We ran r²SCAN+rVV10 on SrIn2Bi (space group P4/mmm) and found that its reflectance (450 nm) is 67 %, its reflectance (550 nm) is 69 %, its reflectance (633 nm) is 73 % and its reflectance (650 nm) is 74 %.
When Co9NbTa2 (space group R-3m, #166) is calculated with r2SCAN meta-GGA, the resistivity times mean free path along worst axis is 20.5 ×10⁻¹⁶ Ω m² and the spin polarisation of current is -11 %.